DFT results

amorphous SiO2 with 4.1 OH per nm², etch step (*O)3Si(OH) + HBr(g) → (*O)3SiBr + H2O(g) (HBr replacing OH), at a site where one Si atom starts bonded to O at 1.59, O at 1.61, O at 1.64, O at 1.65 Å, 1.45 nm² cell / r²SCAN+rVV10 (remark: one patch of a glass that a learned potential made; one site of one small amorphous model; the surface is metastable, as it has a lower form) / ΔE_ZPE for the barrier measured from the adsorbed state: 0.09 eV / ZPE(TS) − ZPE(separated reactants): 0.13 eV / zero-point correction to the adsorption energy before reaction: 0.05 eV / difference in zero-point vibrational energy between the separated products and the separated reactants: 0.03 eV
Cl-terminated Ge(001)-(2×1), reaction P(SiH3)3(g) + Cl* → P(SiH3)2* + SiH3Cl(g) (exchange with a surface group; the two bonds swap partners) at a surface Ge atom, surface cell area 2.56 nm² / r²SCAN+rVV10 / ZPE(TS) − ZPE(adsorbed state): 0.03 eV / zero-point correction to E_TS, with the separated reactants as the zero of energy: 0.07 eV / zero-point energy correction to the adsorption energy before reaction: 0.04 eV / zero-point vibrational contribution to the energy of reaction, from isolated reactants to isolated products: 0.05 eV
uncovered Cu(111) surface, reaction W(CO)6 → W(CO)5* + CO* (dissociative adsorption), surface cell area 0.88 nm² / r²SCAN+rVV10 / ZPE(TS) − ZPE(adsorbed state): -0.02 eV / zero-point correction to E_TS, with the separated reactants as the zero of energy: -0.06 eV / zero-point energy correction to the adsorption energy before reaction: -0.05 eV / ΔZPE of reaction (separated reactants → product): -0.05 eV
Si(110), with one H on each top Si atom, reaction Si-H* + MoO2Cl2 → Si-MoO2Cl* + HCl (ligand exchange on a hydrogen-ended surface), 1.25 nm² cell / r²SCAN+rVV10 / ZPE(TS) − ZPE(adsorbed state): -0.08 eV / zero-point correction to E_TS, with the separated reactants as the zero of energy: -0.06 eV / zero-point energy correction to the adsorption energy before reaction: 0.01 eV / zero-point vibrational contribution to the energy of reaction, from isolated reactants to isolated products: -0.05 eV